Compound & System & Method & Remark & Quadrupole coupling C_Q of ¹⁷O [MHz] \\
\hline
InGaZnO$_4$ quenched into the amorphous state at 3 K ps⁻¹ & O atom (bonded to 1 In, 1 Ga and 1 Zn; to 2 Ga and 1 Zn without the defect; 1.90 Å from the defect) at an O vacancy (charge +2; the missing O was bonded to 1 In, 1 Ga and 2 Zn; nearest metals Zn at 2.1 Å, In at 2.2 Å, Zn at 2.3 Å, Ga at 2.6 Å and Ga at 3.6 Å) & HSE06 on r2SCAN geometries & such values missed their lab check; a learned potential made the glass; includes a lasting rearrangement of the glass & 6.20 \\